Simulation summary

CsHgF3(110) deposited on CuInSe2(110); r2SCAN+rVV10 with HSE06 band edges; valence band offset (film relative to the substrate): -1.64 eV; conduction band offset (film relative to the substrate): -0.0553 eV
SrMg2As2(0001) deposited on AlInP2(100) [zincblende (110)]; r2SCAN+rVV10 with HSE06 band edges; valence band offset (film relative to the substrate): 0.0960 eV; conduction band offset (film relative to the substrate): -0.233 eV
HfO2(001) [Pbca] deposited on ScAlN2(010) [wurtzite (10-10)]; r2SCAN+rVV10 with HSE06 band edges; valence band offset (film relative to the substrate): -2.63 eV; conduction band offset (film relative to the substrate): -0.830 eV
TiNiSn(100) deposited on NaBr(100); r2SCAN+rVV10 with HSE06 band edges; valence band offset (film relative to the substrate): 4.19 eV; conduction band offset (film relative to the substrate): -0.557 eV
SrZn2P2(0001) deposited on CdAs2O6(10-10); r2SCAN+rVV10 with HSE06 band edges; valence band offset (film relative to the substrate): 4.08 eV; conduction band offset (film relative to the substrate): 1.31 eV
Tl2PtCl6(111) deposited on InGaO3(0001); r2SCAN+rVV10 with HSE06 band edges; valence band offset (film relative to the substrate): 0.684 eV; conduction band offset (film relative to the substrate): -0.0522 eV
La2SiO5(100) deposited on MgTe(10-10); r2SCAN+rVV10 with HSE06 band edges; valence band offset (film relative to the substrate): -2.66 eV; conduction band offset (film relative to the substrate): 0.465 eV
cubic C(111) deposited on MgO(100); r2SCAN+rVV10 with HSE06 band edges; valence band offset (film relative to the substrate): 2.06 eV; conduction band offset (film relative to the substrate): 0.671 eV
BaTe(100) deposited on Pb3O4(100); r2SCAN+rVV10 with HSE06 band edges; valence band offset (film relative to the substrate): 1.25 eV; conduction band offset (film relative to the substrate): 1.55 eV
PdSe(001) deposited on K2HgO2(001); r2SCAN+rVV10 with HSE06 band edges; valence band offset (film relative to the substrate): 1.07 eV; conduction band offset (film relative to the substrate): -1.31 eV
SnSe(100) [Pnma] deposited on TiO2(100) [P42/mnm]; r2SCAN+rVV10 with HSE06 band edges; valence band offset (film relative to the substrate): 2.87 eV; conduction band offset (film relative to the substrate): 0.475 eV
AgTaF6(001) deposited on monoclinic BiVO4(010); r2SCAN+rVV10 with HSE06 band edges; valence band offset (film relative to the substrate): -0.802 eV; conduction band offset (film relative to the substrate): 1.26 eV
CdTe(111)B deposited on rhombohedral Al2O3(0001), lattice match 2; r2SCAN+rVV10 with HSE06 band edges; valence band offset (film relative to the substrate): 1.25 eV; conduction band offset (film relative to the substrate): -5.66 eV
SrCO3(001) deposited on GaAs(110); r2SCAN+rVV10 with HSE06 band edges; valence band offset (film relative to the substrate): -2.70 eV; conduction band offset (film relative to the substrate): 2.39 eV
In2Ge2O7(110) deposited on MgPdF6(11-20), lattice match 2; r2SCAN+rVV10 with HSE06 band edges; valence band offset (film relative to the substrate): 1.86 eV; conduction band offset (film relative to the substrate): 1.50 eV
P63mc GaN(11-20) on F-43m AlP(110); r2SCAN+rVV10 with HSE06 band edges; valence band offset (film relative to the substrate): -0.997 eV; conduction band offset (film relative to the substrate): -0.0628 eV